Ba2CaAl2Sb4 in C2/m | r²SCAN+rVV10 shifted to the HSE06 gap | zero-frequency electronic refractive index: 3.46 | high-frequency dielectric constant ε_∞: 12.0 | refractive index n (λ = 589 nm): 3.70 | optical anisotropy Δn in the long-wavelength limit: 0.221 | birefringence Δn at 589 nm: 0.461 | energy at which direct absorption first reaches 1 per micrometre: 0.56 eV
Li6BiP in R-3m | r²SCAN shifted to the HSE06 gap | zero-frequency electronic refractive index: 2.93 | high-frequency dielectric constant ε_∞: 8.60 | refractive index n (λ = 589 nm): 3.37 | optical anisotropy Δn in the long-wavelength limit: 0.013 | birefringence Δn at 589 nm: 0.018 | energy at which direct absorption first reaches 1 per micrometre: 2.50 eV
CuAs4S3Cl in Pbcm | r²SCAN+rVV10 shifted to the HSE06 gap | zero-frequency electronic refractive index: 2.66 | high-frequency dielectric constant ε_∞: 7.06 | refractive index n (λ = 589 nm): 2.92 | optical anisotropy Δn in the long-wavelength limit: 0.150 | birefringence Δn at 589 nm: 0.184 | energy at which direct absorption first reaches 1 per micrometre: 2.65 eV
orthorhombic Mn2SnO4 in Imma, #74 | r²SCAN+U shifted to the HSE06 gap | zero-frequency electronic refractive index: 1.95 | high-frequency dielectric constant ε_∞: 3.81 | refractive index n (λ = 589 nm): 2.01 | optical anisotropy Δn in the long-wavelength limit: 0.037 | birefringence Δn at 589 nm: 0.033 | energy at which direct absorption first reaches 1 per micrometre: 2.65 eV
trigonal BaAgRhF6 in P312, #149 | r²SCAN shifted to the HSE06 gap | zero-frequency electronic refractive index: 1.58 | high-frequency dielectric constant ε_∞: 2.49 | refractive index n (λ = 589 nm): 1.60 | optical anisotropy Δn in the long-wavelength limit: 0.022 | birefringence Δn at 589 nm: 0.026 | Abbe number (ν_d): 48
orthorhombic PbTm2S4 in Pnma, #62 | r²SCAN shifted to the HSE06 gap | zero-frequency electronic refractive index: 2.63 | high-frequency dielectric constant ε_∞: 6.89 | refractive index n (λ = 589 nm): 2.81 | optical anisotropy Δn in the long-wavelength limit: 0.017 | birefringence Δn at 589 nm: 0.013 | Abbe number (ν_d): 12
tetragonal K4TlF5 in I4/m, #87 | r²SCAN shifted to the HSE06 gap + spin-orbit coupling | zero-frequency electronic refractive index: 1.56 | high-frequency dielectric constant ε_∞: 2.43 | refractive index n (λ = 589 nm): 1.58 | optical anisotropy Δn in the long-wavelength limit: 0.017 | birefringence Δn at 589 nm: 0.022 | Abbe number (ν_d): 33
AgPbICl2 in P21/m | r²SCAN+rVV10 shifted to the HSE06 gap | zero-frequency electronic refractive index: 2.22 | high-frequency dielectric constant ε_∞: 4.91 | refractive index n (λ = 589 nm): 2.33 | optical anisotropy Δn in the long-wavelength limit: 0.094 | birefringence Δn at 589 nm: 0.119 | Abbe number (ν_d): 14
triclinic C20H13ClO3 in P-1, #2 | r²SCAN+rVV10 shifted to the HSE06 gap | zero-frequency electronic refractive index: 1.82 | high-frequency dielectric constant ε_∞: 3.32 | refractive index n (λ = 589 nm): 1.88 | optical anisotropy Δn in the long-wavelength limit: 0.257 | birefringence Δn at 589 nm: 0.294 | Abbe number (ν_d): 19
AcPdTaO6 in P-31c | r²SCAN shifted to the HSE06 gap | zero-frequency electronic refractive index: 2.20 | high-frequency dielectric constant ε_∞: 4.84 | refractive index n (λ = 589 nm): 2.30 | optical anisotropy Δn in the long-wavelength limit: 0.133 | birefringence Δn at 589 nm: 0.163 | Abbe number (ν_d): 16
monoclinic RbBe2Br5 in C2, #5 | r²SCAN+rVV10 shifted to the HSE06 gap | zero-frequency electronic refractive index: 1.78 | high-frequency dielectric constant ε_∞: 3.18 | refractive index n (λ = 589 nm): 1.81 | optical anisotropy Δn in the long-wavelength limit: 0.005 | birefringence Δn at 589 nm: 0.005 | Abbe number (ν_d): 40
cubic Cs2KGdI6 in Fm-3m, #225 | r²SCAN+rVV10 shifted to the HSE06 gap | zero-frequency electronic refractive index: 1.78 | high-frequency dielectric constant ε_∞: 3.16 | refractive index n (λ = 589 nm): 1.82 | Abbe number (ν_d): 26 | energy at which direct absorption first reaches 1 per micrometre: 4.18 eV | computed offset of the absorption onset above the band gap: 0.07 eV
monoclinic CsAcPtO3 in C2/m, #12 | r²SCAN shifted to the HSE06 gap | zero-frequency electronic refractive index: 2.18 | high-frequency dielectric constant ε_∞: 4.75 | refractive index n (λ = 589 nm): 2.28 | optical anisotropy Δn in the long-wavelength limit: 0.211 | birefringence Δn at 589 nm: 0.292 | energy at which direct absorption first reaches 1 per micrometre: 3.26 eV
Na(H2S)(SeH) in C2/m | r²SCAN+rVV10 shifted to the HSE06 gap | zero-frequency electronic refractive index: 1.67 | high-frequency dielectric constant ε_∞: 2.78 | refractive index n (λ = 589 nm): 1.71 | optical anisotropy Δn in the long-wavelength limit: 0.170 | birefringence Δn at 589 nm: 0.202 | Abbe number (ν_d): 20
monoclinic C5H5Br3GaN in P21/c, #14 | r²SCAN+rVV10 shifted to the HSE06 gap | zero-frequency electronic refractive index: 1.75 | high-frequency dielectric constant ε_∞: 3.08 | refractive index n (λ = 589 nm): 1.79 | optical anisotropy Δn in the long-wavelength limit: 0.169 | birefringence Δn at 589 nm: 0.185 | Abbe number (ν_d): 30
NaHg2GaCl4 in P1 | r²SCAN+rVV10 shifted to the HSE06 gap | zero-frequency electronic refractive index: 1.99 | high-frequency dielectric constant ε_∞: 3.97 | refractive index n (λ = 589 nm): 2.10 | optical anisotropy Δn in the long-wavelength limit: 0.212 | birefringence Δn at 589 nm: 0.322 | Abbe number (ν_d): 11
hexagonal La3CuSnS7 in P63, #173 | r²SCAN shifted to the HSE06 gap | zero-frequency electronic refractive index: 2.53 | high-frequency dielectric constant ε_∞: 6.42 | refractive index n (λ = 589 nm): 2.69 | optical anisotropy Δn in the long-wavelength limit: 0.072 | birefringence Δn at 589 nm: 0.090 | Abbe number (ν_d): 12
monoclinic Rb4Be3O5 in C2/c, #15 | r²SCAN shifted to the HSE06 gap | zero-frequency electronic refractive index: 1.64 | high-frequency dielectric constant ε_∞: 2.69 | refractive index n (λ = 589 nm): 1.66 | optical anisotropy Δn in the long-wavelength limit: 0.015 | birefringence Δn at 589 nm: 0.018 | Abbe number (ν_d): 47
double perovskite Cs2NaScCl6 in Fm-3m | r²SCAN+rVV10 shifted to the HSE06 gap | zero-frequency electronic refractive index: 1.71 | high-frequency dielectric constant ε_∞: 2.93 | refractive index n (λ = 589 nm): 1.74 | Abbe number (ν_d): 39 | energy at which direct absorption first reaches 1 per micrometre: 5.66 eV | computed offset of the absorption onset above the band gap: 0.12 eV
monoclinic UB4O8 in C2/c, #15 | r²SCAN+U shifted to the HSE06 gap | zero-frequency electronic refractive index: 1.87 | high-frequency dielectric constant ε_∞: 3.51 | refractive index n (λ = 589 nm): 1.90 | optical anisotropy Δn in the long-wavelength limit: 0.055 | birefringence Δn at 589 nm: 0.069 | Abbe number (ν_d): 38
monoclinic Cs2KUS4 in P2/m, #10 | r²SCAN+rVV10 shifted to the HSE06 gap | zero-frequency electronic refractive index: 2.11 | high-frequency dielectric constant ε_∞: 4.47 | refractive index n (λ = 589 nm): 2.25 | optical anisotropy Δn in the long-wavelength limit: 0.211 | birefringence Δn at 589 nm: 0.282 | energy at which direct absorption first reaches 1 per micrometre: 2.59 eV
triclinic SrAg2SnSe3S in P1, #1 | r²SCAN+rVV10 shifted to the HSE06 gap | zero-frequency electronic refractive index: 2.67 | high-frequency dielectric constant ε_∞: 7.13 | refractive index n (λ = 589 nm): 3.03 | optical anisotropy Δn in the long-wavelength limit: 0.260 | birefringence Δn at 589 nm: 0.422 | energy at which direct absorption first reaches 1 per micrometre: 1.92 eV
BaYb2CoO5 in Pnma | r²SCAN+U shifted to the HSE06 gap | zero-frequency electronic refractive index: 2.04 | high-frequency dielectric constant ε_∞: 4.17 | refractive index n (λ = 589 nm): 2.11 | optical anisotropy Δn in the long-wavelength limit: 0.095 | birefringence Δn at 589 nm: 0.128 | Abbe number (ν_d): 17
monoclinic C13H20O7 in P21, #4 | r²SCAN+rVV10 shifted to the HSE06 gap | zero-frequency electronic refractive index: 1.58 | high-frequency dielectric constant ε_∞: 2.50 | refractive index n (λ = 589 nm): 1.59 | optical anisotropy Δn in the long-wavelength limit: 0.100 | birefringence Δn at 589 nm: 0.108 | Abbe number (ν_d): 64
monoclinic ordered K0.2Na0.8H in C2/m, #12 | r²SCAN shifted to the HSE06 gap | zero-frequency electronic refractive index: 1.64 | high-frequency dielectric constant ε_∞: 2.70 | refractive index n (λ = 589 nm): 1.69 | optical anisotropy Δn in the long-wavelength limit: 0.004 | birefringence Δn at 589 nm: 0.006 | Abbe number (ν_d): 18
orthorhombic BeBr2·H2O in Cmc21, #36 | r²SCAN+rVV10 shifted to the HSE06 gap | zero-frequency electronic refractive index: 1.71 | high-frequency dielectric constant ε_∞: 2.93 | refractive index n (λ = 589 nm): 1.74 | optical anisotropy Δn in the long-wavelength limit: 0.096 | birefringence Δn at 589 nm: 0.100 | Abbe number (ν_d): 44
orthorhombic NaCuHfSe3 in Pnma, #62 | r²SCAN shifted to the HSE06 gap | zero-frequency electronic refractive index: 2.74 | high-frequency dielectric constant ε_∞: 7.50 | refractive index n (λ = 589 nm): 3.16 | optical anisotropy Δn in the long-wavelength limit: 0.310 | birefringence Δn at 589 nm: 0.618 | energy at which direct absorption first reaches 1 per micrometre: 1.32 eV
orthorhombic Cs3AuGe4 in Pmmn, #59 | r²SCAN shifted to the HSE06 gap | zero-frequency electronic refractive index: 2.94 | high-frequency dielectric constant ε_∞: 8.67 | refractive index n (λ = 589 nm): 3.29 | optical anisotropy Δn in the long-wavelength limit: 0.875 | birefringence Δn at 589 nm: 0.952 | energy at which direct absorption first reaches 1 per micrometre: 1.45 eV
tetragonal In2Te3 in I41md, #109 | r²SCAN+rVV10 shifted to the HSE06 gap | zero-frequency electronic refractive index: 2.64 | high-frequency dielectric constant ε_∞: 6.97 | refractive index n (λ = 589 nm): 3.06 | optical anisotropy Δn in the long-wavelength limit: 0.010 | birefringence Δn at 589 nm: 0.174 | energy at which direct absorption first reaches 1 per micrometre: 2.09 eV
orthorhombic TiOF in Pmmn, #59 | r²SCAN+U+rVV10 shifted to the HSE06 gap | zero-frequency electronic refractive index: 1.89 | high-frequency dielectric constant ε_∞: 3.57 | refractive index n (λ = 589 nm): 1.94 | optical anisotropy Δn in the long-wavelength limit: 0.254 | birefringence Δn at 589 nm: 0.299 | energy at which direct absorption first reaches 1 per micrometre: 3.14 eV
monoclinic InMo2O7F in P2/c, #13 | r²SCAN shifted to the HSE06 gap | zero-frequency electronic refractive index: 2.09 | high-frequency dielectric constant ε_∞: 4.37 | refractive index n (λ = 589 nm): 2.16 | optical anisotropy Δn in the long-wavelength limit: 0.033 | birefringence Δn at 589 nm: 0.045 | Abbe number (ν_d): 23
triclinic C18H20N2O4S2 in P-1, #2 | r²SCAN+rVV10 shifted to the HSE06 gap | zero-frequency electronic refractive index: 1.80 | high-frequency dielectric constant ε_∞: 3.24 | refractive index n (λ = 589 nm): 1.86 | optical anisotropy Δn in the long-wavelength limit: 0.442 | birefringence Δn at 589 nm: 0.526 | Abbe number (ν_d): 18